Crystal	Symmetry	Theory	High-frequency dielectric constant	Refractive index (RI)	Refractive index anisotropy (Δn)	R (below Eg)	High-frequency polarizability α∞ [Å³ per formula unit]
monoclinic Ba2Te2O5	Pm	HSE	3.72	1.93	0.099	0.100	21.2
orthorhombic BiO(IO3) (bismuth oxyiodate)	Pca21	HSE	5.01	2.24	0.112	0.146	12.0
CaNbO2N	Pmc21	HSE	5.72	2.39	0.292	0.168	9.06
CuAsO2	C2	HSE	4.07	2.02	0.143	0.114	7.09